DFT results

Within r²SCAN, Ba1 Ga1 P1 Zn2 (space group I4mm) is found to have a spectral reflectance R(λ) at 450 nm of 49 %, a spectral reflectance R(λ) at 550 nm of 51 %, a spectral reflectance R(λ) at 633 nm of 47 % and a spectral reflectance R(λ) at 650 nm of 46 %.

Within r²SCAN, As1 K2 Pd3 (space group R3̄m) is found to have a spectral reflectance R(λ) at 450 nm of 42 %, a spectral reflectance R(λ) at 550 nm of 41 %, a spectral reflectance R(λ) at 633 nm of 39 % and a spectral reflectance R(λ) at 650 nm of 40 %.